Computed values

gas-phase ligand-exchange reaction RhF6 + AlH3 → RhHF5 + AlH2F; PW6B95-D3(BJ)//ωB97X-D3(BJ) (remark: not checked against measurements; a species has a lower, rearranged form); reaction enthalpy at 298 K: -248.0 kJ/mol
w-AlN with 25% of the cation sites occupied by Mg and 25% by Zr (dopants in fully substituted c-axis columns), σ = 0, Al24Mg12Zr12N48 supercell, monodomain; DFT (PBEsol) (remark: the same calculation in r2SCAN+rVV10 missed its lab check); piezoelectric constant d33: 30.2 pm/V; piezoelectric constant d31: -10.7 pm/V; piezoelectric constant d15: -2.4 pm/V; piezoelectric constant d33,f of a clamped film (along c): 16.46 pm/V
4H-SiC (P63mc), Li on C's site, on the 2a site with 4 Si neighbours at a mean 1.89 Å; r2SCAN meta-GGA; Bader charge of the Li atom (defect charge +3): 0.81 e; Bader charge of the Li atom (defect charge +2): 0.81 e; Bader charge of the Li atom (defect charge 0): 0.81 e; Bader charge of the Li atom (defect charge -1): 0.82 e
one Ga atom on free-standing graphene with a divacancy; HSE06+rVV10 on r2SCAN+rVV10 geometries (remark: the same calculation in r2SCAN+rVV10 missed its lab check); binding energy (at its deepest site, against the free atom, positive if bound): 4.60 eV; energy relative to the free atom (at the transition state for passing through): -1.61 eV; energy relative to an adatom on the pristine sheet (at its deepest site): -3.61 eV; energy relative to an adatom on the pristine sheet (at the transition state for passing through): -0.61 eV
wurtzite AlN with 8.33% Ca and 8.33% Hf on the cation sublattice, no applied stress, one SQS realization with cell contents Al40Ca4Hf4N48; r2SCAN meta-GGA (remark: the same calculation in r2SCAN+rVV10 missed its lab check); electromechanical coupling kt²: 9.0 %
gaseous SiH3(nPr), name: propylsilane; binary-encounter-Bethe (BEB) theory on Hartree-Fock orbitals with an ωB97M-V threshold (remark: not checked against measurements); total electron-impact ionization cross section at 100 eV: 11.9 Å²; total electron-impact ionization cross section at 200 eV: 9.18 Å²; total electron-impact ionization cross section at 500 eV: 5.27 Å²; total electron-impact ionization cross section at 1000 eV: 3.16 Å²
elementary step SiH4(ad) → SiH3(ad) + H(ad) on acac-modified Rh(111) (ligand density 1.9 nm⁻²), 1.57 nm² cell, acac: acetylacetonate; optB88-vdW//rev-vdW-DF2 (remark: not checked against measurements; an adsorbed state may be short-lived; it may split as it lands); reaction energy (each species adsorbed separately): -1.57 eV
the aqueous cleavage of the Ge-Ge bond of GeH(GeH3)(SiH3)-GeH3 (a cluster model of SiGe) by water, 3 further explicit waters, in pure water, an alternative to the lowest path found, direct path with no adduct; r2SCAN-D4/SMD//B3LYP-D4 (remark: this method missed its lab check; rough, as a constrained structure stands in for a saddle; ωB97M-V's barriers for Ge and SiGe are far above those from measured etch rates); Gibbs energy barrier at 25 °C (largest rise from the reactants or any minimum reached first): 171.8 kJ/mol
splitting of a free TiH3 molecule into neutral TiH2 and H fragments; PBE0-D3(BJ)//ωB97X-D3(BJ) (remark: not checked against measurements); bond dissociation energy at 0 K: 2.41 eV
6-layer stack of H-MoTe2 in AbA BcB AbA BcB AbA BcB stacking, stacking notation starts at the bottom, capitals mark anions; rev-vdW-DF2 (remark: not checked against measurements); mean electrostatic potential at layer 2's atoms minus layer 1's (from the bottom): -43.5 mV; mean electrostatic potential at layer 3's atoms minus layer 2's (from the bottom): 51.3 mV; mean electrostatic potential at layer 4's atoms minus layer 3's (from the bottom): -51.4 mV; mean electrostatic potential at layer 5's atoms minus layer 4's (from the bottom): 51.3 mV; mean electrostatic potential at layer 6's atoms minus layer 5's (from the bottom): -62.8 mV
gas-phase ligand exchange Rh(C2H4)2(acac) + Al(CH3)3 → Rh(C2H4)2(CH3) + Al(acac)(CH3)2, acac: acetylacetonate; PBE0-D3(BJ) on a saddle from the learned potential OrbMol-v2 (remark: not checked against measurements; DFT didn't confirm this saddle; a far lower saddle may exist); transition-state electronic energy relative to the separated reactants (singlet path, step 1 of 2): -64.8 kJ/mol
splitting of a free PtOF2 molecule into neutral PtOF and F fragments; PBE0-D3(BJ)//ωB97X-D3(BJ) (remark: not checked against measurements; a ground state's spin is unsure); bond dissociation energy at 0 K: 2.60 eV
zinc-blende GaAs (F-43m), Nb on Ga's site, neutral, 2 unpaired electrons, 1e20 defects/cm³; r2SCAN + T-matrix and Boltzmann transport (remark: this method missed its lab check; leaves out scattering by the defect's spin or reorientation); mean phonon-defect scattering rate (0.5 THz): 0.028 ns⁻¹; mean phonon-defect scattering rate (1 THz): 0.55 ns⁻¹; mean phonon-defect scattering rate (1.5 THz): 4.4 ns⁻¹; mean phonon-defect scattering rate (2 THz): 39 ns⁻¹; mean phonon-defect scattering rate (3 THz): 26 ns⁻¹; mean phonon-defect scattering rate (4 THz): 2.8 ns⁻¹
monoclinic HfO2 (P21/c), Hg on Hf's site, net spin 1 μB at charge -3 and 0 μB at charge -4, in a metastable form at charge -4; r2SCAN meta-GGA (remark: one charge is never the lowest (negative U); one vibration describes it poorly; from an extrapolated curve; such barriers missed their lab check, and real ones can be far lower); Marcus capture barrier (electron capture at charge -3): 0.22 eV
otherwise H-passivated Si(001)-(2×1) surface, band of the symmetric Ge-H stretch of GeH3 bonded to Ge (2 modes per cell) at the reacting site after the step Ge2H6(g) → GeH3* + GeH3* (at the two atoms of one dimer (bare Ge and bare Ge)), 2.4 nm² per periodic cell; DFT (PBEsol) (remark: not checked against measurements; the product may have lower forms; rough, from few k-points); infrared intensity (per cell, summed over both in-plane directions): 97 km/mol
gas-phase dissociation SeCl(NHMe)⁺ → SeCl + NHMe⁺ (rearranged); ωB97M-V//ωB97X-D3(BJ) (remark: not checked against measurements); dissociation energy at 0 K: -0.02 eV
SiHCl3(a) → SiCl3(a) + H(a) on Si-terminated t-MoSi2(112) predosed to a coverage of 12.1 O atoms/nm², slab cell with a surface area of 1.24 nm²; RPBE//rev-vdW-DF2 (remark: the layer has a lower arrangement that the search missed; the surface itself rearranges; may include a further rebuilding of the surface; only an estimate, as no saddle converged; it binds differently on the clean surface); energy of the transition state less that on the clean surface, both relative to the gas: 0.71 eV
transformation of HF plus GeHF2(GeH3) into GeF3(GeH3) plus H2 under aqueous conditions, in pure water, 1 M undissociated molecules, continuum solvation only; PBE0-D3(BJ)/SMD//B3LYP-D4 (remark: checked against only a few measurements; the continuum hydrates HF too weakly); Gibbs energy of reaction at 25 °C: -40.0 kJ/mol
a-Al2O3 (7.2 F/nm²), surface Al atom (bonded to 4 O and F, and to F of the adsorbate; 1.7 Å below the adsorbate-free surface's top heavy atom) beside intact adsorbed XeF2, adsorbed at an areal density of 0.90/nm²; HSE06 ΔSCF on r2SCAN+rVV10 geometries (remark: its lab check passed, but had no case like this; one small patch, and a learned potential made the glass; the surface is metastable, as it has a lower form; its calibration, in a metal, may not carry over; at best metastable, as a reacted form is lower); core-level Al 2p3/2 binding energy (from the vacuum level of the adsorbate-free surface, calibrated to one measured line): 81.92 eV
Zn_i in CDO (SiCOH), CH3/Si = 2/3, for q = 0, averaged over cells with only the lowest-energy site of each counted; r2SCAN+rVV10 on r2SCAN geometries (remark: not checked against measurements; the glass is a bond-switching model); solution energy (against bulk Zn): 1.43 eV; solution energy (against a free Zn atom): -0.26 eV
CHC(a) → C2(a) + H(a) on the Ir(111) facet; r2SCAN+rVV10//rev-vdW-DF2 (remark: not checked against measurements); reaction energy (each species adsorbed separately): 0.64 eV
Ni5Al3 (Cmmm), Ni vacancy, the 2a Ni site, with the a axis shorter than b; PBEsol + defect scattering theory (remark: not checked against measurements); residual resistivity in the dilute limit (averaged over directions): 12.4 μΩ cm per at.%
O-precovered Ru(0001) (0.25 ML, hcp sites, 2×2), O atom (bonded to C and Al, and to Ru of the surface) of intact adsorbed AlMe2(OiPr), adsorbed at an areal density of 0.99/nm²; PBEsol ΔSCF on r2SCAN+rVV10 geometries (remark: not checked against measurements); core-level O 1s binding-energy shift (relative to O bonded to C and Al in gaseous AlMe2(OiPr), after adding the adsorbate-free surface's work function): -0.74 eV
clean Mo(110) surface, reaction Ru(tmm)(CO)3 → C7H5O3Ru* + H* (by C-H scission; Ru(tmm)(CO)3 = tricarbonyl(trimethylenemethane)ruthenium) at a full inhibitor layer of butanethiol (bound by BuSH → C4H9S* + ½ H2; 5.9 per nm²), less one molecule per cell,, surface cell area 1.54 nm², p = 10 Pa; transition-state theory on r2SCAN+rVV10 (remark: not checked against measurements; an unconfirmed saddle; assumes that the H is carried off; with estimated vibrations); log10 of the net rate per site in s⁻¹, ignoring competing reactions (150 °C): -6.1; log10 of the net rate per site in s⁻¹, ignoring competing reactions (250 °C): -5.5; log10 of the net rate per site in s⁻¹, ignoring competing reactions (350 °C): -5.1